| compound | space group | case | functional | electron effective mass [m_e] |
|---|---|---|---|---|
| rocksalt ClLi | #225 | at 3 GPa | r²SCAN | 0.42 |
| GeSSb2Te3 | - | freestanding sheet, +1.5% uniaxial strain in its plane, at right angles to a shortest lattice vector | GGA-PBEsol | 0.14 |